The (001) facet of AsSc₃Se₂ (Immm) (terminated by Se over Sc) was studied in r2SCAN meta-GGA, where its surface energy equals 0.9 J/m2. Within r2SCAN meta-GGA, the (0001) facet of BiFeIrO₆ (P3̄1c) (terminated by half a plane of Fe over 3 O) is found to have a surface energy of 0.4 J/m2. Within r2SCAN meta-GGA, the (112̄0) facet of O₆RuSr₄ (R3̄c) (terminated by 2 Sr over 2 O) is found to have a surface energy of 0.9 J/m2. The (111) facet of rock-salt lead telluride (Fm3̄m) (terminated by half a plane of Pb over Te) was studied in r2SCAN+rVV10, where its surface energy equals 0.5 J/m2. The (110) facet of lithium metaarsenate (C2/c) (terminated by O over Li) was studied in r2SCAN meta-GGA, where its surface energy equals 0.5 J/m2. The (103) facet of B₂C₂Ca (I4/mcm) (terminated by BC over Ca) was studied in r2SCAN meta-GGA, where its surface energy equals 1.5 J/m2. Within r2SCAN meta-GGA, the (010) facet of AlCuSSe (Cc) (terminated by Cu over AlSeS) is found to have a surface energy of 0.5 J/m2. The (001) facet of La₂Pd₂Y₃ (C2/m) (terminated by half a plane of Y over La) was studied in r2SCAN meta-GGA, where its surface energy equals 1.0 J/m2. Within r2SCAN meta-GGA, the (001) facet of GeNiTa (Pnma) (terminated by Ni over Ge) is found to have a surface energy of 2.4 J/m2. The (010) facet of AlH₄KO₁₄P₄ (P1̄) (terminated by half a plane of KH₂ over O) was studied in r2SCAN+rVV10, where its surface energy equals 0.4 J/m2. The (010) surface of Y3Zn4Si4 (Immm) (ending in Y3Zn4Si4 over Y3Zn4Si4) was studied in r2SCAN meta-GGA, where its surface energy equals 1.4 J/m2. Within r2SCAN meta-GGA, the (112) facet of diplatinum silicide (I4/mmm) (terminated by Pt₂Si over Pt₂Si) is found to have a surface energy of 1.5 J/m2.